Computed values

formula, symmetry, case, functional, remark, result, observed
Se6Ti2W, "P-31m, #162", -, DFT-PBEsol, -, reflectance at 589 nm 52.62 %; refractive index at 589 nm 2.859; extinction coefficient at 589 nm 3.041; refractive index at 193 nm 1.498; extinction coefficient at 193 nm 1.421, -
Al2IrMg4Pt, "P-6m2, #187", at 4 GPa, mBEEF, -, reflectance at 589 nm 51.83 %; refractive index at 589 nm 3.193; extinction coefficient at 589 nm 2.989; refractive index at 193 nm 1.305; extinction coefficient at 193 nm 1.767, -
B2 NiTi, "Pm-3m, #221", at 8 GPa, TPSS, -, reflectance at 589 nm 32.06 %; refractive index at 589 nm 2.904; extinction coefficient at 589 nm 1.363; refractive index at 193 nm 0.746; extinction coefficient at 193 nm 2.110, -
In6S3Se2Te, "P3m1, #156", -, rev-vdW-DF2, -, reflectance at 589 nm 32.63 %; refractive index at 589 nm 3.628; extinction coefficient at 589 nm 0.350; refractive index at 193 nm 1.453; extinction coefficient at 193 nm 2.063, -
PbS3Ti, "Pm-3m, #221", -, TPSS, -, reflectance at 589 nm 52.28 %; refractive index at 589 nm 3.055; extinction coefficient at 589 nm 3.027; refractive index at 193 nm 0.802; extinction coefficient at 193 nm 1.616, -
ferberite (FeO4W), "P2/c, #13", +2.25% biaxial strain in the (001) plane, DFT-PBEsol, doubtful: two programs disagree under PBEsol, reflectance at 589 nm 26.48 %; extinction coefficient at 589 nm 0.477; extinction coefficient at 193 nm 1.370, -
PbSe, "I4/mmm, #139", -, r2SCAN+rVV10, -, reflectance at 589 nm 45.49 %; refractive index at 589 nm 4.886; extinction coefficient at 589 nm 1.098; refractive index at 193 nm 1.026; extinction coefficient at 193 nm 1.176, PbSe (Fm-3m): refractive index 4.74 (at 10420 nm)
Ti3Pb, Pm-3m, -, DFT-r2SCAN, doubtful: two programs disagree under PBEsol, reflectance at 589 nm 55.63 %; refractive index at 589 nm 3.092; extinction coefficient at 589 nm 3.337; refractive index at 193 nm 1.589, -
Al4TiZr, "F-43m, #216", -, DFT-r2SCAN, -, reflectance at 589 nm 56.53 %; refractive index at 589 nm 3.909; extinction coefficient at 589 nm 3.446; refractive index at 193 nm 1.239; extinction coefficient at 193 nm 2.993, -
AlBaCuLuO5, "P4mm, #99", on the lattice of BaLuCuFeO5, DFT-r2SCAN, -, reflectance at 589 nm 6.634 %; refractive index at 589 nm 1.678; extinction coefficient at 589 nm 0.131; refractive index at 193 nm 2.316; extinction coefficient at 193 nm 0.486, -
Au6InSn, "Cmmm, #65", +1.5% shear strain between [100] and [010], DFT-r2SCAN, -, reflectance at 589 nm 73.92 %; refractive index at 589 nm 1.701; extinction coefficient at 589 nm 4.335; refractive index at 193 nm 1.187; extinction coefficient at 193 nm 1.763, -
Al5MoNiTi, "Pmm2, #25", -, TPSS, -, reflectance at 589 nm 47.15 %; refractive index at 589 nm 3.381; extinction coefficient at 589 nm 2.529; refractive index at 193 nm 1.420; extinction coefficient at 193 nm 3.042, -
TiSn3SSe7, Pm, -0.8% biaxial strain in the (001) plane, r2SCAN+D3(BJ), -, reflectance at 589 nm 29.97 %; refractive index at 589 nm 3.163; extinction coefficient at 589 nm 0.858; refractive index at 193 nm 2.020; extinction coefficient at 193 nm 2.308, -
AgCu5Ru2, "P3m1, #156", -1.5% uniaxial strain along [0001], DFT-r2SCAN, -, reflectance at 589 nm 67.03 %; refractive index at 589 nm 2.449; extinction coefficient at 589 nm 4.221; refractive index at 193 nm 1.052; extinction coefficient at 193 nm 1.866, -
ZrNi2Sb2, I4/mmm, -, DFT-r2SCAN, -, reflectance at 589 nm 51.07 %; refractive index at 589 nm 2.885; extinction coefficient at 589 nm 2.914; refractive index at 193 nm 1.757; extinction coefficient at 193 nm 2.159, -
Cd2MgO5Zn2, "C222, #21", -, DFT-HSE06, -, reflectance at 589 nm 15.48 %; refractive index at 589 nm 2.295; extinction coefficient at 589 nm 0.070; refractive index at 193 nm 1.896; extinction coefficient at 193 nm 0.422, -
FeNi5Pd2, "I4/mmm, #139", at 1.5 GPa, BEEF-vdW, -, reflectance at 589 nm 71.74 %; refractive index at 589 nm 1.886; extinction coefficient at 589 nm 4.285; refractive index at 193 nm 0.900; extinction coefficient at 193 nm 1.764, -
GeHg2Na2Sn, "P-6m2, #187", -, AM05, -, reflectance at 589 nm 62.69 %; refractive index at 589 nm 3.635; extinction coefficient at 589 nm 4.181; refractive index at 193 nm 0.615; extinction coefficient at 193 nm 1.567, -
Ba2GeO4, "I4/mmm, #139", -, BEEF-vdW, -, reflectance at 589 nm 15.02 %; refractive index at 589 nm 2.265; extinction coefficient at 589 nm 0.000; refractive index at 193 nm 2.340; extinction coefficient at 193 nm 0.950, "Ba2GeO4 (orthorhombic, Pnma): refractive index 1.87 (at 589 nm, greatest principal value)"
Rb2TeO2F4, I4/m, -0.75% uniaxial strain along [100], DFT-HSE06, -, reflectance at 589 nm 3.514 %; refractive index at 589 nm 1.461; extinction coefficient at 589 nm 0.000; refractive index at 193 nm 1.648; extinction coefficient at 193 nm 0.091, -
MgPt5Sn, "P4/mmm, #123", -, DFT-r2SCAN, -, reflectance at 589 nm 61.04 %; refractive index at 589 nm 3.297; extinction coefficient at 589 nm 3.923; refractive index at 193 nm 1.404; extinction coefficient at 193 nm 1.655, -
CdGaMgTi, "Pmmm, #47", -, LAK, -, reflectance at 589 nm 48.07 %; refractive index at 589 nm 3.289; extinction coefficient at 589 nm 2.634; refractive index at 193 nm 0.776; extinction coefficient at 193 nm 2.604, -
GeNiTa, "Imm2, #44", -, DFT-r2SCAN, -, reflectance at 589 nm 51.57 %; refractive index at 589 nm 3.953; extinction coefficient at 589 nm 2.849; refractive index at 193 nm 2.188; extinction coefficient at 193 nm 2.296, -
C5MoSi2Ti2, "P3m1, #156", -, DFT-r2SCAN, -, reflectance at 589 nm 35.54 %; refractive index at 589 nm 3.415; extinction coefficient at 589 nm 1.304; refractive index at 193 nm 2.073; extinction coefficient at 193 nm 1.637, -
CuZn5, "Cmmm, #65", -, DFT-r2SCAN, -, reflectance at 589 nm 82.72 %; refractive index at 589 nm 1.569; extinction coefficient at 589 nm 5.451; refractive index at 193 nm 0.474; extinction coefficient at 193 nm 1.946, -
Pt7Ta, "C2/m, #12", -, DFT-PBEsol, -, reflectance at 589 nm 67.04 %; refractive index at 589 nm 3.194; extinction coefficient at 589 nm 4.601; refractive index at 193 nm 1.405; extinction coefficient at 193 nm 1.743, -
GeP2Pb, "I-42d, #122", -, WC, -, reflectance at 589 nm 58.42 %; refractive index at 589 nm 4.410; extinction coefficient at 589 nm 3.627; refractive index at 193 nm 0.932; extinction coefficient at 193 nm 2.358, -
Al8Co4IrNi2Pt, "Fmm2, #42", -, DFT-PBEsol, -, reflectance at 589 nm 45.74 %; refractive index at 589 nm 2.431; extinction coefficient at 589 nm 2.480; refractive index at 193 nm 2.188; extinction coefficient at 193 nm 2.295, -
CoCu2La2NiSi4, "P4mm, #99", -, rMS-RPBEl, -, reflectance at 589 nm 47.37 %; refractive index at 589 nm 2.528; extinction coefficient at 589 nm 2.601; refractive index at 193 nm 1.769; extinction coefficient at 193 nm 2.217, -
AgCuSnY, "F-43m, #216", -, DFT-r2SCAN, -, reflectance at 589 nm 59.89 %; refractive index at 589 nm 3.311; extinction coefficient at 589 nm 3.799; refractive index at 193 nm 1.161; extinction coefficient at 193 nm 2.140, -
Ba2Cu2PAs, P-6m2, -, DFT-r2SCAN, -, reflectance at 589 nm 40.94 %; refractive index at 589 nm 3.703; extinction coefficient at 589 nm 1.720; extinction coefficient at 193 nm 1.791, -
AgTa, "Pm-3m, #221", on the lattice of TaRu, AM05, -, reflectance at 589 nm 59.60 %; refractive index at 589 nm 2.231; extinction coefficient at 589 nm 3.413; refractive index at 193 nm 2.351; extinction coefficient at 193 nm 2.319, -